First-principles data

[GGA-PBEsol] RuTi₂(100) [I4/mmm], 7.6 Å film: surface energy = 2.76 J/m2
[GGA-PBEsol] AgGa₂Rh₂(100) [P4/mbm], 14.2 Å film: surface energy = 1.88 J/m2
[r²SCAN] NiYb(010) [Pnma], 5.8 Å film: surface energy = 1.21 J/m2
[MS1] B₄ReU(010) [Cmmm], 13.9 Å film (remark: doubtful: it includes the strain energy of another functional's geometry): surface energy = 2.84 J/m2
[vdW-DF3-opt1] Ti3Pt2NiGe3 [Imm2], (010) surface, 12.3 Å film (remark: doubtful: it includes the strain energy of another functional's geometry): surface energy = 2.15 J/m2
[HSE] AuCs₂H₅(100) [I4mm], 15.5 Å film: surface energy = 0.14 J/m2
[PET-OMat-S (machine-learned potential)] Pb2Sn2S3Se [P4mm], (110) surface, 14.7 Å film: surface energy = 0.15 J/m2
[PET-OMat-S (machine-learned potential)] Bi₄TeY₅(100) [I4/m], 9.8 Å film: surface energy = 0.62 J/m2